Task: estimate the r²SCAN result for a (110)-oriented surface of C1b MnNiSb.
Answer: work function 4.54 eV

Q: What does r²SCAN give for a (100)-oriented surface of Ca4Cd3Pb (space group #139)?
A: The work function is 3.10 eV.

Task: estimate the r²SCAN result for a (100)-oriented surface of Nb8Fe (space group #69) (without spin polarization).
Answer: work function 4.44 eV

Q: What does r²SCAN give for the (011) surface of Co2NiGe2 (space group Pmma)?
A: The work function is 4.79 eV.

Q: What does r²SCAN give for a (10-14)-oriented surface of ScCrC2 (space group #194)?
A: The work function is 3.41 eV.

Task: estimate the r2SCAN+rVV10 result for the (102) surface of In4Sb3Se (space group I-42m).
Answer: work function 4.05 eV

Task: estimate the r²SCAN result for the (10-11) surface of NiAs-type ScTe (space group P63/mmc).
Answer: work function 2.59 eV

Q: What does r²SCAN give for a (010)-oriented surface of RhPdSn (space group #62)?
A: The work function is 4.68 eV.

Q: What does r²SCAN give for a (104)-oriented surface of Ni3RhGa4 (space group #123) (without spin polarization)?
A: The work function is 4.86 eV.

Q: What does r²SCAN give for a (001)-oriented surface of Sr4V3O10 (space group #139)?
A: The work function is 1.86 eV.

Q: What does r²SCAN give for a (10-2)-oriented surface of Mn3Al2B2 (space group #10)?
A: The work function is 3.78 eV.

Q: What does r²SCAN give for a (100)-oriented surface of LaIrGe2 (space group #63)?
A: The work function is 3.85 eV.

Task: estimate the r²SCAN result for a (111)-oriented surface of Fe21Al2B6 (space group #225).
Answer: work function 4.08 eV

Task: estimate the r2SCAN+rVV10 result for a (10-1)-oriented surface of Sr2Y3Te6 (space group #12).
Answer: work function 3.10 eV

Task: estimate the r2SCAN+rVV10 result for the (111) surface of Zr2CuGe4 (space group Cmcm).
Answer: work function 4.29 eV

Task: estimate the r2SCAN+rVV10 result for a (010)-oriented surface of Mn3FeGe2 (space group #72).
Answer: work function 4.21 eV

Q: What does r²SCAN give for the (100) surface of AgTe3 (space group Im-3m)?
A: The work function is 4.61 eV.

Task: estimate the r²SCAN result for a (111)-oriented surface of AgSn4 (space group #68).
Answer: work function 4.25 eV

Task: estimate the r2SCAN+rVV10 result for a (20-21)-oriented surface of CaCu5-type SrCu5.
Answer: work function 3.32 eV

Q: What does r²SCAN give for a (211)-oriented surface of Ca3ZnO (space group #221)?
A: The work function is 2.79 eV.

Task: estimate the r²SCAN result for a (101)-oriented surface of ZrCoGe (space group #62).
Answer: work function 3.54 eV

Q: What does GGA-PBEsol give for a (10-14)-oriented surface of Ga3Te (space group #166)?
A: The work function is 4.31 eV.

Task: estimate the r²SCAN result for the (110) surface of CoNi2 (space group Immm).
Answer: work function 4.99 eV

Task: estimate the r2SCAN+rVV10 result for the (111) surface of LaSnBi (space group Cmcm).
Answer: work function 3.79 eV

Q: What does r²SCAN give for a (111)-oriented surface of Sc4CoPt (space group #97)?
A: The work function is 3.20 eV.

Task: estimate the r²SCAN result for the (041) surface of TbMn4Si2 (space group Cmmm).
Answer: work function 3.87 eV

Q: What does r²SCAN give for the (010) surface of HoRuSi2 (space group P21/m)?
A: The work function is 4.17 eV.

Task: estimate the r²SCAN result for a (100)-oriented surface of Fe5Co6Si (space group #71).
Answer: work function 4.89 eV

Q: What does r2SCAN+rVV10 give for a (111)-oriented surface of Hf3Si2 (space group #127)?
A: The work function is 4.26 eV.

Q: What does r²SCAN give for a (010)-oriented surface of BaPt2SnBi (space group #11)?
A: The work function is 3.68 eV.

Q: What does r²SCAN give for a (111)-oriented surface of TiAuGa2 (space group #123)?
A: The work function is 4.43 eV.

Q: What does r²SCAN give for a (100)-oriented surface of Mo4N3 (space group #139)?
A: The work function is 3.99 eV.